Simulation summary

formula; case; functional; remark; result
aminated (001)-oriented monoclinic HfO₂ with surface densities of 3.8 nm⁻² for bridging NH₂ and 3.8 nm⁻² for bridging OH; "O atom (bonded to H and C, and to Hf of the surface; accepting an H bond from N, donating an H bond to O) of intact adsorbed MeOH, adsorbed at an areal density of 0.95/nm²"; HSE06 ΔSCF on r2SCAN+rVV10 geometries; "its lab check passed, but had no case like this; the surface is metastable, as it has a lower form"; "EB(O 1s) (adsorbate-free surface E_vac = 0, calibrated to one experimental line) 538.16 eV; O 1s core-level shift with respect to the substrate line 3.47 eV"
a-Al₂O₃ with OH coverage of 7.2 nm⁻²; O atom (bonded to C and Hf, and to Al of the surface) of intact adsorbed Hf(OiPr)4, adsorbed at an areal density of 0.45/nm²; HSE06 ΔSCF on r2SCAN+rVV10 geometries; "its lab check passed, but had no case like this; one small patch, and a learned potential made the glass; the surface is metastable, as it has a lower form"; "EB(O 1s) (adsorbate-free surface E_vac = 0, calibrated to one experimental line) 536.28 eV; O 1s core-level shift with respect to the substrate line 0.29 eV"
Si₀.₅Ge₀.₅(100)-p(2×2) (clean, asymmetric-dimer model); "O atom (in C5MoO5; bonded to C; one of 5 alike) of reacted Mo(CO)6 (split into C5MoO5 (on Ge and Si) and CO (on Si)), adsorbed at an areal density of 0.82/nm²"; PBEsol ΔSCF on r2SCAN+rVV10 geometries; "its lab check passed, but had no case like this; one random arrangement of the alloy; other products may be lower; less sure, as electrons probably drifted into a level that the hole pulls down"; EB(O 1s) (adsorbate-free surface E_vac = 0, calibrated to one experimental line) 537.82 eV
hydroxylated anatase TiO₂(001) at a terminal OH coverage of 4.7 nm⁻²; "O atom (in C3H9O3Ti; bonded to C and Ti, and to Ti of the surface) of the adsorbed product of the step O-H* + Ti(OMe)4 → O-Ti(OMe)3* + MeOH, adsorbed at an areal density of 0.78/nm²"; HSE06 ΔSCF on r2SCAN+rVV10 geometries; "its lab check passed, but had no case like this; the real surface's full reconstruction is left out; the product may have lower forms"; "EB(O 1s) (adsorbate-free surface E_vac = 0, calibrated to one experimental line) 537.29 eV; O 1s core-level shift with respect to the substrate line 1.54 eV"
AlN(0001) with a 3:4 ratio of adsorbed F to top-layer Al; "O atom (bonded to H and C, and to Al of the surface; donating an H bond to F) of intact adsorbed acetylacetone (enol), adsorbed at an areal density of 1.00/nm²"; HSE06 ΔSCF on r2SCAN+rVV10 geometries; "its lab check passed, but had no case like this; the slab has an unscreened polarization field; the slab's own field lowers the top's lines by roughly 0.55 eV against the substrate's; a bond of the surface opens"; EB(O 1s) (adsorbate-free surface E_vac = 0, calibrated to one experimental line) 540.54 eV
clean Pt(111) surface; O atom (bonded to 3 Pt of the surface) of the adsorbed product of the step OMe* → O* + CH3* (earlier: OMe is adsorbed alone), adsorbed at an areal density of 0.94/nm²; PBEsol ΔSCF on r2SCAN+rVV10 geometries; "the program warned about the relaxation's electronic state; the product may have lower forms"; O 1s BE (vs. EF, one-point calibration to experiment) 530.23 eV
clean c-TaN(100) with a distorted structure; "O atom (bonded to O, and to Ta of the surface; one of 2 alike) of intact adsorbed O3, adsorbed at an areal density of 0.65/nm²"; r2SCAN ΔSCF on r2SCAN+rVV10 geometries; "its lab check passed, but had no case like this; the thin slab distorts; the surface is metastable, as it has a lower form; the slab is probably too thin, so it may be 0.4 eV off; at best metastable, as a reacted form is lower"; O 1s BE (vs. EF, one-point calibration to experiment) 531.28 eV
bare wurtzite ZnO(101̄0) surface; "surface O atom (bonded to H and 3 Zn; level with the adsorbate-free surface's top heavy atom) beside the adsorbed product of the step N2H4 → NHNH2* + H* (N2H4 dissociates at a bond to H), adsorbed at an areal density of 0.75/nm²"; r2SCAN ΔSCF on r2SCAN+rVV10 geometries; the product may have lower forms; "EB(O 1s) (adsorbate-free surface E_vac = 0, calibrated to one experimental line) 537.28 eV; O 1s core-level shift with respect to the substrate line 1.81 eV; initial-state O 1s chemical shift referenced to the substrate signal 0.73 eV; final-state term of ΔEB(O 1s) relative to the substrate peak 1.08 eV"
bare Pd(111); O atom (bonded to 3 Pd of the surface) of adsorbed atomic O, coverage 0.95 per nm²; RPBE ΔSCF on r2SCAN+rVV10 geometries; -; O 1s BE (vs. EF, one-point calibration to experiment) 529.59 eV
clean C54 TiSi₂(001) surface; "O atom (bonded to C and Si; one of 2 alike) of intact adsorbed Si(OEt)4, adsorbed at an areal density of 0.64/nm²"; PBEsol ΔSCF on r2SCAN+rVV10 geometries; "its lab check passed, but had no case like this; the thin slab distorts; the surface is metastable, as it has a lower form"; O 1s BE (vs. EF, one-point calibration to experiment) 532.09 eV
(111) surface of iridium with 25% of its fcc hollows occupied by oxygen in a 2×2 superstructure; "surface O atom (bonded to Ir, and to Mo of the adsorbate; 0.8 Å above the adsorbate-free surface's top heavy atom) beside intact adsorbed MoCl5, adsorbed at an areal density of 0.98/nm²"; PBEsol ΔSCF on r2SCAN+rVV10 geometries; "its lab check passed, but had no case like this; may be in another magnetic state; at best metastable, as a reacted form is lower; a bond of the surface opens"; O 1s BE (vs. EF, one-point calibration to experiment) 530.58 eV
bixbyite-phase In₂O₃(111) after hydroxylation, with 3.4 OH/nm² in bridging positions; "O atom (bonded to H and C, and to In of the surface; donating an H bond to O) of intact adsorbed HCOOH, adsorbed at an areal density of 0.56/nm²"; PBEsol ΔSCF on r2SCAN+rVV10 geometries; at best metastable, as a reacted form is lower; "EB(O 1s) (adsorbate-free surface E_vac = 0, calibrated to one experimental line) 536.52 eV; O 1s core-level shift with respect to the substrate line 2.46 eV"
α-cristobalite SiO₂(101) surface with 4.9 single silanol groups per nm²; "O atom (in a molecule with no bond to the surface; bonded to B and C; accepting an H bond from O; one of 3 alike) of intact adsorbed B(OMe)3, adsorbed at an areal density of 0.61/nm²"; r2SCAN ΔSCF on r2SCAN+rVV10 geometries; its lab check passed, but had no case like this; "EB(O 1s) (adsorbate-free surface E_vac = 0, calibrated to one experimental line) 539.05 eV; O 1s core-level shift with respect to the substrate line 1.08 eV; initial-state O 1s chemical shift referenced to the substrate signal 0.87 eV; final-state term of ΔEB(O 1s) relative to the substrate peak 0.21 eV"
clean Ti(0001) surface; "O atom (in C5HF4O2; bonded to C, and to 3 Ti of the surface; one of 2 alike) of reacted hexafluoroacetylacetone (enol) (split into C5HF4O2 (on Ti), 2 × F (on Ti) and H (on Ti)), adsorbed at an areal density of 0.84/nm²"; PBEsol ΔSCF on r2SCAN+rVV10 geometries; "its lab check passed, but had no case like this; other products may be lower"; O 1s BE (vs. EF, one-point calibration to experiment) 532.81 eV
orthorhombic Hf0.5Zr0.5O2 between TiN(111) electrodes with 5.6 more O per nm²; "O atom (bonded to 2 Hf at 2.02 to 2.15 Å and 1 Zr at 2.03 Å; 3.1 Å from the defect's centre; 4.2 Å into the orthorhombic Hf0.5Zr0.5O2 from the electrode's outer plane that the polarization points away from) at Si on Zr's site (3.2 Å into the orthorhombic Hf0.5Zr0.5O2 from the electrode's outer plane that the polarization points away from) in a stack"; LAK ΔSCF on r2SCAN geometries; "atoms' shifts narrowly missed their lab check; one small model of the interface; the oxide has a head-to-head domain wall; the oxide's binding energies are probably too high"; O 1s core-electron binding energy (CEBE) from the Fermi level, with one-line calibration to experiment 531.16 eV
bare Ru(0001); "O atom (in C5O5W; bonded to C; one of 3 alike) of the adsorbed product of the step W(CO)6 → W(CO)5* + CO*, coverage 0.99 per nm²"; RPBE ΔSCF on r2SCAN+rVV10 geometries; "its lab check passed, but had no case like this; the product may have lower forms; a charge-transfer final state, so the main line may lie higher"; O 1s BE (vs. EF, one-point calibration to experiment) 532.41 eV